Simulation summary

Task: estimate the RPBE on rescaled r2SCAN geometries result for an isolated 0.44 nm thick (100) slab of cobalt monosilicide (P2₁3) (8 atomic layers thick, both Co/Si surface layers 1.32 Å above the subsurface Co/Si layer as cut) (remark: functionals differ widely on its moments).
Answer: highest atom-resolved magnetic moment 1.03 μB, lowest signed atom-resolved magnetic moment (positive along the largest moment) -0.01 μB and sum of local magnetic moments per 8-atom cell 2.80 μB

Q: What does transition-state theory on ωB97M-V//r2SCAN+rVV10 give for the reaction O-SiH2(NEt2)* → O-SiH3* + EtN=CHMe (β-hydride elimination; following O-H* + SiH2(NEt2)2 → O-SiH2(NEt2)* + HNEt2; the grafted Si is bonded to one O of the surface) on α-cristobalite SiO2(101) with 4.9 single silanols per nm² (1.63 nm² cell) (remark: not checked against measurements; a lower path may exist)?
A: The log10(k/s⁻¹) at 100 °C is -24.7, the log10(k/s⁻¹) at 200 °C is -16.8, the log10(k/s⁻¹) at 300 °C is -11.7 and the log10(k/s⁻¹) at 400 °C is -8.0.

Q: What does ωB97M-V/C-PCM//B3LYP-D4 give for aqueous-phase acidic hydrolysis of the silicon–nitrogen bond by H₃O⁺ in silicon nitride modeled as the Si(NHSiH₃)₂(NH₂)-NHSiH₃ cluster (associative pathway, 3 additional explicit waters, etchant concentration 1 mol/L) (remark: this method missed its lab check)?
A: The Gibbs free energy change from the separated reactants to the product complex at 25 °C is -62.9 kJ/mol.

Q: What does rev-vdW-DF2//r2SCAN+rVV10 give for the reaction Si-H* + MoO2Cl2 → Si-(MoO2Cl2·H)* on Si(110), with one H on each top Si atom (1.25 nm² cell) (remark: r2SCAN+rVV10 missed its lab check on barriers)?
A: The reaction barrier from the adsorbed state is 0.80 eV and the TS energy relative to separated reactants is 0.48 eV.

Q: What does RPBE//rev-vdW-DF2 give for the reaction BH2* → BH* + H* on Rh(111)?
A: The activation barrier relative to the adsorbed reactant is 0.03 eV.

Task: estimate the rev-vdW-DF2 result for Ta(NH₂)Br₂* → TaBr₂* + NH₂* on the N-terminated ε-TaN(101̄1) surface (remark: this method puts whole depositions too far uphill).
Answer: reaction energy E_rxn, non-interacting separate adsorbates -0.29 eV

Task: estimate the scalar-relativistic r2SCAN result for a single gas-phase pair of neutral I and Lu atoms (lowest state found, referenced to the free atoms) (remark: not checked against measurements).
Answer: interatomic potential energy U(r) at r = 0.4 Å 8216.6 eV, interatomic potential energy U(r) at r = 0.45 Å 5646.1 eV, interatomic potential energy U(r) at r = 0.5 Å 4005.4 eV, interatomic potential energy U(r) at r = 0.6 Å 2170.7 eV, interatomic potential energy U(r) at r = 0.7 Å 1237.5 eV and interatomic potential energy U(r) at r = 0.8 Å 729.6 eV

Q: What does r2SCAN+rVV10//rev-vdW-DF2 give for Al(CH₃CH(CH₂)CH₃)2Cl → Al(CH₃CH(CH₂)CH₃)2 + Cl (all species adsorbed, Al₃Ti(110), Al termination) (remark: this method puts whole depositions too far uphill)?
A: The reaction energy E_rxn, non-interacting separate adsorbates is 0.15 eV.

Q: What does DFT (r2SCAN) give for B-doped wurtzite Al₀.₆₇Sc₀.₃₃N with B on 16.7% of cation sites ((0001) film, +1% biaxial strain, one Al₂₄Sc₁₆B₈N₄₈ SQS) (remark: not checked against measurements)?
A: The ε⊥(0) relative to c at fixed strain is 11.13 and the static dielectric constant along c at fixed strain is 17.12.

Task: estimate the r2SCAN+rVV10 result for dicarbonyl(methylcyclopentadienyl)(nitrosyl)molybdenum adsorbed on a full inhibitor layer of butanethiol (bound by BuSH → C4H9S* + ½ H2; 5.9 per nm²), less one molecule per cell, on bare Mo(110) (1.54 nm² cell) (remark: it binds more strongly between the inhibitors).
Answer: shortest O–H distance between the molecule and an inhibitor (O in the molecule, H in the inhibitor) 2.44 Å, height of the precursor's Mo relative to the undisturbed layer's topmost non-H atom 1.8 Å and net Bader charge on the adsorbed molecule -0.19 e

Q: What does DFT (r2SCAN) give for Cd_Pt at the ISF on the (111) plane in platinum (Fm3̄m) (remark: this method missed its lab check)?
A: The change in fault energy per 1% of sites, estimated for a dilute random solid solution is -7.2 mJ/m².

Q: What does ωB97M-V/SMD//B3LYP-D4 with no outer waters give for aqueous [CoCl5(H2O)]²⁻ (octahedral, singlet) (remark: a closed shell was kept, though an open one is lower; a species may have a lower form)?
A: The Co partial atomic charge (IAO) is 1.17 e, the average intrinsic atomic orbital (IAO) charge per Cl ligand is -0.66 e, the OH2 ligand group charge from intrinsic atomic orbital analysis is 0.11 e and the most positive H atomic charge (IAO) is 0.416 e.

Task: estimate the r2SCAN+rVV10 result for Hf₀.₅Zr₀.₅O₂ in the tetragonal P42/nmc phase (zero stress, one Hf₁₆Zr₁₆O₆₄ special quasirandom structure (SQS)) (remark: not checked against measurements).
Answer: mean electronic dielectric constant 4.94

Q: What does DFT (r2SCAN) give for F-decorated O vacancy near the interface of amorphous SiO₂ on amorphous InGaZnO₄ (interface model 2) (d_int = 1.2 Å (in a-InGaZnO₄, from interface #1)) (remark: one site in one model; the defect moves or rebonds away from this site; a nearby site is lower; a lower structure may be missing; not checked against measurements)?
A: The F binding energy relative to interstitial F 7.0 Å into a-InGaZnO₄, positive if bound, EF at the VBM of a-InGaZnO₄ is 1.78 eV, the binding energy (positive if bound) relative to interstitial F 7.0 Å into the amorphous InGaZnO₄, Fermi level at mid-gap of amorphous InGaZnO₄ is 2.32 eV and the binding energy of F relative to interstitial F at 7.0 Å into the amorphous InGaZnO₄, positive for bound, EF at the a-InGaZnO₄ CBM is 2.32 eV.

Task: estimate the one-shot HSE06 on r2SCAN+rVV10 orbitals and geometries result for an isolated TiO₂(101) slab of 6 cation layers cleaved from bulk anatase (I41/amd) (adsorbate-free (2 × 1) surface unit cell) (remark: not checked against measurements; the k-mesh can miss a band edge).
Answer: ionisation energy (mean of both faces) 8.39 eV

Task: estimate the scalar-relativistic MP2 result for a single gas-phase pair of neutral Kr and Pd atoms (for the lowest-energy unrestricted determinant found) (remark: unlike r2SCAN's).
Answer: N↑ − N↓ at 0.6 Å separation 2

Task: estimate the r2SCAN+rVV10 result for a free-standing (101) film of 5 cation layers cut from tetragonal (P42/nmc) ZrO2 (indexed on a 3.6 × 3.6 × 5.2 Å cell, in-plane lattice relaxed, with areas as cut, bare) (remark: not checked against measurements; the k-mesh can miss a band edge).
Answer: ionisation energy (mean of both faces) 7.44 eV, electron affinity averaged over both surfaces 3.11 eV and computed energy band gap (counting any surface states) 4.3 eV

Q: What does rev-vdW-DF2//r2SCAN+rVV10 give for the reaction O-H* + Mo(NtBu)2(NMe2)2 → O-Mo(NtBu)2(NMe2)* + HNMe2 (Mo(NtBu)2(NMe2)2 = bis(tert-butylimido)bis(dimethylamido)molybdenum) at a full inhibitor layer of ethanol (bound by EtOH + OH* → C2H5O* + H2O; 5.4 per nm²) on amorphous Al₂O₃ film surface with an areal OH density of 7.2/nm² (surface cell area 1.11 nm²) (remark: not checked against measurements; a surface atom is drawn up, over an unknown barrier; an unconfirmed saddle; crowded by its periodic images; one patch of a glass that a learned potential made; the slab has a lower form)?
A: The reaction barrier from the adsorbed state is 2.80 eV.

Q: What does optB88-vdW//rev-vdW-DF2 give for CH₂C(C)CH adsorption on Ru/Si-terminated CsCl-type RuSi(110) (remark: the same calculation in rev-vdW-DF2 missed its lab check)?
A: The ΔEf [CH₄(g)/H₂(g) reference] is 5.67 eV.

Q: What does scalar-relativistic LDA give for a single gas-phase pair of neutral Kr and Au atoms (b = 0 trajectory on the lowest electronic state found, as a function of relative translational energy) (remark: not checked against measurements)?
A: The minimum interatomic separation R_min in a collision at 1000 eV is 0.705 Å and the minimum interatomic separation R_min in a collision at 3000 eV is 0.516 Å.

Q: What does rev-vdW-DF2//r2SCAN+rVV10 give for the reaction C2H3O2* → C2H3O* + O* at a full inhibitor layer of acetic acid (bound by AcOH → C2H3O2* + ½ H2; 5.6 per nm²) on pristine TiN(100) (surface cell area 1.78 nm²) (remark: r2SCAN+rVV10 missed its lab check on layers' densities and losses; the products may lie far above their lowest places)?
A: The energy change of reaction, with the products still adsorbed is 2.08 eV.

Q: What does HSE06-D3(BJ)//r2SCAN+rVV10 give for the reaction PH3(g) → PH2* + H* (dissociative adsorption) at neighbouring atoms of two dimers in one row (bare Ge and bare Ge) on bare silicon (001) wafer surface, 2×1 reconstructed (2.36 nm² supercell) (remark: not checked against measurements; the adsorbed state is at another site)?
A: The adsorption energy before reaction, E(adsorbed) − E(separated) is -1.41 eV.

Task: estimate the rev-vdW-DF2 result for I atom transfer from adsorbed WI₄ to the Si-terminated (112) surface of tetragonal WSi₂, leaving WI₃* (remark: this method puts whole depositions too far uphill; the surface itself rearranges).
Answer: reaction energy E_rxn, non-interacting separate adsorbates -1.80 eV

Q: What does rev-vdW-DF2 give for Nb₂P (Pmma)?
A: The ω_max (no LO–TO splitting) is 447 cm^-1, the ZPE is 0.044 eV/atom and the S_vib at 298 K per mole of formula units is 76.6 J/(mol K).

Q: What does r2SCAN+rVV10 give for zirconium substituting for titanium at the 180-degree domain wall on (100) in tetragonal BaTiO₃ (a, b lattice-matched to SrTiO₃, defect charge 0 e, position (0.5, 0.5, 0.5) in fractions of the non-polar parent unit cell, 1 defect/65 Å² of domain wall, wall constrained to stay flat while moving) (remark: not checked against measurements)?
A: The energy barrier for the domain wall to step through the defect in the easier direction is 0.171 eV, the energy barrier for the domain wall to step through the defect in the harder direction is 0.171 eV, the Ea for domain-wall motion past the defect (overall, easy direction) is 0.324 eV, the overall migration barrier of the domain wall past the defect in the harder direction is 0.324 eV and the energy barrier for moving the defect-free domain wall over the same wall area is 0.296 eV.

Q: What does r2SCAN + transition-state theory give for interstitial H in amorphous In-Zn-O with an In/Zn atomic ratio of 1/5 (150-atom model no. 2) (remark: a learned potential made the glass; not checked against measurements)?
A: The proton-to-deuteron diffusion coefficient ratio at 100 °C is 1.6, the proton-to-deuteron diffusion coefficient ratio at 200 °C is 1.5, the proton-to-deuteron diffusion coefficient ratio at 300 °C is 1.5 and the proton-to-deuteron diffusion coefficient ratio at 400 °C is 1.4.

Q: What does r2SCAN-D4//ωB97X-D3(BJ) give for the unimolecular gas-phase decomposition of AlH₂(NiPr₂) to AlH₂ + NiPr₂ (remark: not checked against measurements)?
A: The D_0 is 3.67 eV.

Q: What does PBE0-D3(BJ)/SMD//B3LYP-D4 give for the aqueous cleavage of the Ge-O bond of Ge(OH)3-OGeH3 (a cluster model of GeO2) by OH⁻ (3 further explicit waters, etchant at 1 mol/L, associative path) (remark: this method missed its lab check; the change with temperature is unreliable)?
A: The log10 of the pseudo-first-order Eyring rate constant per bond in s⁻¹ at 80 °C and 1 mol/L etchant is 6.5.

Q: What does a collision-limit estimate on r2SCAN-D4//PBE0-D3(BJ) give for the gas-phase reaction Co(iPr-fmd)2 → Co(iPr-fmd) + iPr-fmd (iPr-fmd: N,N'-diisopropylformamidinato) (remark: not checked against measurements)?
A: The log10 of an upper bound on the high-pressure rate constant in s⁻¹ at 200 °C is -22.3, the log10 of an upper bound on the high-pressure rate constant in s⁻¹ at 300 °C is -14.7 and the log10 of an upper bound on the high-pressure rate constant in s⁻¹ at 400 °C is -9.4.

Q: What does CCSD(T)//ωB97X-D3(BJ) give for gaseous MoO2H (name: hydridodioxomolybdenum) (remark: not checked against measurements)?
A: The vertical ionization energy is 9.04 eV, the adiabatic ionisation potential (AIP) for forming the rearranged cation is 8.17 eV, the vertical electron affinity (VEA) is 1.66 eV, the electron affinity (adiabatic) is 2.21 eV and the anion vertical detachment energy is 2.70 eV.

Q: What does DD-r2SCAN give for Cr_Hf in monoclinic hafnium oxide (total spin moment of 2 μB in the 0 charge state and 3 μB in the -1 charge state) (remark: such barriers missed their lab check, and real ones can be far lower)?
A: The classical barrier to electron trapping by the defect in charge state 0, from configuration-coordinate curves is 2.39 eV.

Task: estimate the a collision-limit estimate on ωB97M-V//PBE0-D3(BJ) result for the gas-phase reaction FeCpEt(CO)2 → FeCp(CO)2 + Et (remark: not checked against measurements; unsure, as CCSD(T) disagrees).
Answer: log10 of an upper bound on the high-pressure rate constant in s⁻¹ at 200 °C 2.2, log10 of an upper bound on the high-pressure rate constant in s⁻¹ at 300 °C 5.4 and log10 of an upper bound on the high-pressure rate constant in s⁻¹ at 400 °C 7.6